Simulation summary

formula  symmetry  method  remark  formation energy per atom [eV atom⁻¹]  experiment
zinc-blende CdTe  F-43m  revPBE+D3(BJ)  -  -0.24  formation enthalpy = -100 kJ/mol (zincblende)
K4HI3  Pm-3m  DFT-PBEsol  -  -1.20  -
BaMg2Sb2  P-3m1  PBEsol+D3  doubtful: it includes the strain energy of another functional's geometry  -0.78  -
AlNbC2  P-6m2  DFT-PBE  doubtful: it includes the strain energy of another functional's geometry  0.12  -